{"formula": "monoclinic Al1 Li1 Se2 Si1 Te2", "sg": "C2", "xc": "derived from HSE06, and from the study of doping limits (r2SCAN+rVV10, against HSE06's band edges)", "span between the two doping limits [eV]": 1.07}